1. a 6-layer stack of MoS2 in AbA BcB AbA CaC AbA BcB stacking, sites lettered from the bottom, anions in capitals: r2SCAN+rVV10 (remark: not checked against measurements) average electrostatic potential at the atoms of layer 5 relative to those of layer 4 (layers numbered from the bottom) -55.6 mV, sheet density of electrons donated by layer 4 to layer 5 above 1.78 ×10¹² cm⁻², average electrostatic potential at the atoms of layer 6 relative to those of layer 5 (layers numbered from the bottom) -62.3 mV, sheet density of electrons donated by layer 5 to layer 6 above 1.82 ×10¹² cm⁻²